DFT results

At the SG4 level, neutral Mg_Zr in Pd3Zr3Mg2 (P6_3/mcm) (32-atom cell) shows a density of states within about 0.4 eV of the Fermi energy of 0.765 states/eV per atom. According to OFR2, CuCo3Nb2 (R-3m) has a density of states within about 0.4 eV of the Fermi energy of 1.421 states/eV per atom. According to LDA, YMg6Ca (P-6m2) has a density of states within about 0.4 eV of the Fermi energy of 0.655 states/eV per atom. According to TM, Cu substituting for Ni in WNiAl2 (Fm-3m) (1 in 8) has a density of states within about 0.4 eV of the Fermi energy of 0.763 states/eV per atom. At the r2SCAN level, Ga_Cr in CrMgO3 (R-3) (1 in 8) shows a density of states within about 0.4 eV of the Fermi energy of 0.257 states/eV per atom, a spin polarization near E_F of 100 %, a total magnetization of the cell of 13 μB and a highest spin moment of any atom of 1.723 μB. At the rev-vdW-DF2 level, Sb substituting for Ge in Nb5BGe3 (P63/mcm) (8.33% Sb) shows a density of states within about 0.4 eV of the Fermi energy of 0.517 states/eV per atom. At the r2SCAN+SOC level, Zn_Al in AlRhRuTi (F-43m) (1 in 8) shows a density of states within about 0.4 eV of the Fermi energy of 0.229 states/eV per atom. According to vdW-DF-cx, neutral P_Ru in RuCoP2 (P2_1/m) (32-atom cell) has a density of states within about 0.4 eV of the Fermi energy of 0.490 states/eV per atom. According to r2SCAN+SOC, Y4LaSe5 (R-3m) has a density of states within about 0.4 eV of the Fermi energy of 0.493 states/eV per atom. According to rev-vdW-DF2, SnPd7Te8 (P3m1) (close pair) has a density of states within about 0.4 eV of the Fermi energy of 0.537 states/eV per atom. According to LDA, Mg2Ir5B2Ge (P4/mbm) has a density of states within about 0.4 eV of the Fermi energy of 0.172 states/eV per atom. According to r2SCAN, BiSn4Te5 (R-3m) has a density of states within about 0.4 eV of the Fermi energy of 0.442 states/eV per atom. At the PBEsol level, AuSnSb (R3) shows a density of states within about 0.4 eV of the Fermi energy of 0.442 states/eV per atom. According to r2SCAN, Co3FeMgO8 (R-3m) has a density of states within about 0.4 eV of the Fermi energy of 0.429 states/eV per atom, a spin polarization near E_F of -23.14 % and a highest spin moment of any atom of 3.845 μB. At the r2SCAN level, Ga substituting for Sn in Au2Zn3Sn2 (P63/mmc) (1 in 12) shows a density of states within about 0.4 eV of the Fermi energy of 0.301 states/eV per atom. At the PBEsol level, neutral antisite vanadium on the Mn sublattice in MnV5Si2 (P-4m2) (32-atom cell) shows a density of states within about 0.4 eV of the Fermi energy of 0.989 states/eV per atom.